First-principles data

According to r²SCAN+rVV10, I41md TaAs(101) on Ibam SiSe2(010) has a minimum atom–atom distance between film and substrate of 2.60 angstrom and a potential step due to the interface dipole of 0.539 eV.
At the r2SCAN meta-GGA level, Mg2Ir5AlB2 (P4/mbm, no. 127) shows a shear modulus of 124 GPa and an elastic modulus of 317 GPa.
According to r²SCAN+rVV10, ML PtTe2 supported on RuAl(110) has an unrelaxed W_sep of 1.87 J/m2, an interlayer distance of 2.46 angstrom, a WF of the contact of 4.86 eV and a change in E_vac after adding the 2D layer of -0.162 eV.
According to r2SCAN meta-GGA, Hf9W4B (P63/mmc, no. 194) has an energy released on reaction with solid magnesium of 0.04 eV per Mg atom and a first-step mass gain due to Mg uptake of 6.7 %.